DFT results

At the r2SCAN+D3(BJ)-ATM level, the rubidium lithium yttrium chloride RbLi₂YCl₆ (space group R3̄, #148) (at 4 GPa) (remark: without LO-TO splitting) shows a highest phonon wavenumber at q = 0 (without LO–TO splitting) of 363 cm-1.
According to PBEsol, intermetallic Nb₅VIn₂ (space group I4/mmm, #139) (remark: without LO-TO splitting) has a highest phonon wavenumber at q = 0 (without LO–TO splitting) of 249 cm-1.